SrHg₄Ge₃ in P4/mmm
functional: MACE-MPA-0 (machine-learned potential)
lowest zone-center optical phonon frequency (negative if imaginary): 14.33 cm-1

γ-ZrH, biaxially strained by +0.8% in the (001) plane
functional: r²SCAN
lowest zone-center optical phonon frequency (negative if imaginary): 149.8 cm-1

KVSe₂ in P6₃/mmc
functional: PBEsol
lowest zone-center optical phonon frequency (negative if imaginary): 44.98 cm-1

NbTaCr2C4 in R-3m
functional: PET-OMat-S (machine-learned potential)
lowest zone-center optical phonon frequency (negative if imaginary): 43.79 cm-1

NbMn₄Co in F-43m
functional: PET-OMat-S (machine-learned potential)
lowest zone-center optical phonon frequency (negative if imaginary): 111.0 cm-1

LaScGeN₂O₂ in P3m1
functional: PBEsol
lowest zone-center optical phonon frequency (negative if imaginary): 85.92 cm-1

orthorhombic FeS₂
functional: PBEsol
lowest zone-center optical phonon frequency (negative if imaginary): 208.9 cm-1

Pb₂Cd₂BeSe₅ in Cm
functional: MACE-MPA-0 (machine-learned potential)
lowest zone-center optical phonon frequency (negative if imaginary): 23.49 cm-1